We ran r²SCAN ΔSCF on r²SCAN+rVV10 geometries on a surface Ti atom (bonded to 5 O, and to O of the adsorbate; 0.9 Å below the adsorbate-free surface's top heavy atom; one of 2 alike) beside intact adsorbed Mo(CO)6 on clean anatase TiO$_{2}$(101) surface (coverage 0.86 per nm²) (remark: its lab check passed, but had no case like this; less sure for a transition metal in a compound) and found that its initial-state Ti 2p3/2 chemical shift referenced to the substrate signal is -0.32 eV. We ran transition-state theory on r²SCAN on r²SCAN+rVV10 geometries on one triplet O2 molecule in amorphous Ta$_{2}$O$_{5}$ network (remark: not checked against measurements; a learned potential made the glass; the search can miss sites where the gas takes an electron or reacts; uncertain by an order of magnitude or more; a real film may be far more permeable; in some cells the barrier is only a lower bound for its path, or one of the path's saddles is unconfirmed, so the barrier may be too low, or a lower path may be missing, or the gas only turns or shifts at the saddle, or the top is approximate, as no saddle converged) and found that its lg P at 25 °C (permeability P in mol/(m·s·Pa), dilute permeant, median over 5 cells) is -56.1, its lg P at 200 °C (permeability P in mol/(m·s·Pa), dilute permeant, median over 5 cells) is -41.2 and its lg P at 400 °C (permeability P in mol/(m·s·Pa), dilute permeant, median over 5 cells) is -33.6. When Sc on Si's site next to Sc on Si's site in 4H-SiC in P63mc (4H polytype, charge -1, spin 1/2, on the quasi-cubic site of Si and the quasi-cubic site of Si, about C1 symmetry, nucleus: C with 4 Si at 1.87 to 1.90 Å, 2.85 Å from the atom with the most spin) is calculated with DFT-HSE06, the ¹³C hyperfine tensor eigenvalue with the smallest absolute value is 8.32 MHz, the ¹³C hyperfine principal value A$_{2}$ (intermediate in magnitude) is 8.38 MHz, the ¹³C hyperfine principal value A$_{zz}$ (largest in magnitude) is 29.9 MHz and the core-polarization contribution to the ¹³C isotropic hyperfine coupling constant is -7.69 MHz. When Bi replacing Si in alpha-quartz SiO$_{2}$ in P3$_{2}$21 (charge 0, spin 1/2, about C1 symmetry, nucleus: O with 2 Si at 1.59 to 1.60 Å, 2.54 Å from the atom with the most spin) is calculated with DD-PBE0 on HSE06 geometries, the ¹⁷O isotropic hyperfine coupling constant is -8.69 MHz, the ¹⁷O dipolar hyperfine coupling T (A∥ = a$_{iso}$ + 2T) is -2.09 MHz, the ¹⁷O quadrupole coupling constant is -5.27 MHz and the net unpaired spin inside the atomic Voronoi polyhedron is 0.011 electrons.